crystal, space group, functional, result
Pb2VO(PO4)2, P21/c, r2SCAN+U, "b-axis hole mass mh,b 8.3 m₀; m*h,∥c 29 m₀"
Er1 Na3 Sc2 Se6, "C2/m, no. 12", r²SCAN, "b-axis hole mass mh,b 0.45 m₀; hole eff. mass (a direction) 0.45 m₀; effective mass of holes along c* 4.3 m₀"
LaP₃O₉ (lanthanum polyphosphate), "Cc, no. 9", r²SCAN, "effective hole mass along a direction tilted 12° from the c axis 5.6 m₀; hole effective mass at 12° from the normal to the bc plane 17 m₀; b-axis hole mass mh,b 25 m₀"
Al2 Ca3 F2 O13 Si3 Ti1, "P-1, no. 2", r²SCAN, mh at 12° to [100] 5.5 m₀; hole effective mass at 25° from the b axis 14 m₀; hole mass 9° off [1−11] 15 m₀
Sr2FeO3Cl, P4/nmm, r2SCAN+U, hole effective mass in the ab plane 0.83 m₀
C₁₈H₁₉NO₂, "P-1, no. 2", r2SCAN+rVV10, "hole mass 4° off [1−10] 12 m₀; m*h,∥c 22 m₀"
BiNpBr6, C2/m, r2SCAN+rVV10, "hole effective mass along [10−1] 0.61 m₀; hole effective mass along [101] 16 m₀; b-axis hole mass mh,b 48 m₀"
Na₂ZnP₂O₇ (sodium zinc diphosphate), "P4₂/mnm, no. 136", r²SCAN, "hole effective mass in the ab plane 4.2 m₀; m*h,∥c 1.7 m₀"
Sn1 Sr4 Te5, "I4/mmm, no. 139", r2SCAN+rVV10, hole effective mass in the ab plane 0.11 m₀
Ca2 N3 Ta1, "Cmce, no. 64", r²SCAN, "hole eff. mass (a direction) 0.36 m₀; m*h,∥c 1.4 m₀; b-axis hole mass mh,b 24 m₀"
Rb5VO4F2, Amm2, r²SCAN, hole eff. mass (a direction) 2.0 m₀
Na3Li3CrBr8, C2/m, r2SCAN+U+rVV10, "mh at 13° to [100] 1.9 m₀; b-axis hole mass mh,b 5.1 m₀; mh at 13° to the (001) plane normal 5.5 m₀"
N3 Na3 W1, "Cc, no. 9", r²SCAN, "mh at 10° to the (001) plane normal 2.5 m₀; mh at 10° to [100] 11 m₀; b-axis hole mass mh,b 14 m₀"
Cs2 Np1 Pb1 S4, "P2/m, no. 10", r2SCAN+rVV10, "mh at 2° to [100] 0.47 m₀; b-axis hole mass mh,b 1.1 m₀; mh at 2° to the (001) plane normal 2.2 m₀"
S4 Sn1 Sr3, "Pmm2, no. 25", r2SCAN+rVV10, "m*h,∥c 0.17 m₀; hole eff. mass (a direction) 0.26 m₀; b-axis hole mass mh,b 5.6 m₀"
Mn1 Pt2 Se6, "C2/m, no. 12", r2SCAN+rVV10, "effective hole mass along a direction tilted 8° from the c axis 0.46 m₀; b-axis hole mass mh,b 1.6 m₀; hole effective mass at 8° from the normal to the bc plane 2.3 m₀"